First-principles data

With r2SCAN ΔSCF on r2SCAN+rVV10 geometries, we obtain for a surface Ir atom (bonded to 9 Ir, and to Cl and Al of the adsorbate; 0.1 Å above the adsorbate-free surface's top heavy atom) beside the adsorbed product of the step AlCl3 → AlCl2* + Cl* on pristine Ir(111) (at a coverage of 0.98/nm²) (remark: its lab check passed, but had no case like this; the product may have lower forms) an Ir 4f7/2 core-level binding energy relative to EF (calibrated against one experimental peak) of 60.51 eV, an Ir 4f7/2 core-level shift with respect to the substrate line of -0.29 eV, an Ir 4f7/2 XPS shift due to initial-state effects, measured from the substrate's own peak of -0.32 eV and a ΔBE_final(Ir 4f7/2) vs. substrate peak of 0.03 eV.